Calculations on the (110) surface of MgPt2Al2 in I4/mmm with DFT-PBEsol yield a WF of 4.52 eV.
Calculations on a (111) slab of cubic Ta2ReCo in Fm-3m with DFT (r2SCAN) yield a WF of 3.97 eV.